First-principles data

Q: What does PBEsol on rescaled r2SCAN geometries (VASP) give for As on Si's site at the extrinsic stacking fault on (111) in Si (Fd-3m) (charge +1) (remark: not checked against measurements)?
A: The ΔE_seg (site adjacent to the fault plane, nearest position, negative = segregation favored) is 0.020 eV and the segregation energy at the lowest-energy site near the fault (negative = bound) is -0.020 eV.

Q: What does r2SCAN meta-GGA give for In substituting for Rh at the unstable stacking fault for 1/6[11-2] slip on (111) in cubic Rh (Fm-3m, no. 225) (remark: not checked against measurements)?
A: The ΔE_seg (site adjacent to the fault plane, nearest position, negative = segregation favored) is -0.181 eV and the change in fault energy per 1% of sites, estimated for a dilute random solid solution is -9.6 mJ/m².